{"compound": "monoclinic zirconia", "space_group": "P21/c, no. 14", "system": "Ge_{Zr}-C_{O}", "method": "HSE06", "remark": "some electrons of C_O–Ge_Zr(-4) may be the host's own", "metastable trap level Et − Ev (-3/-4) [eV]": 4.63, "metastable trap depth Ec − Et (-3/-4) [eV]": 0.58}
{"compound": "ferroelectric orthorhombic hafnium oxide", "system": "O_{i}-Zr_{Hf}", "method": "r²SCAN", "remark": "the host may rearrange around Zr_Hf–O_i(+2)", "metastable trap level Et − Ev (+2/+1) [eV]": 0.02}
{"compound": "alpha-alumina", "space_group": "R-3c, no. 167", "system": "Ge_{Al}-C_{Al}", "method": "r²SCAN", "remark": "C_Al–Ge_Al(-6) has rearranged away from the named sites; some electrons of C_Al–Ge_Al(-6) may be the host's own; C_Al–Ge_Al(-6) may not be converged", "metastable trap level Et − Ev (-5/-6) [eV]": 6.52}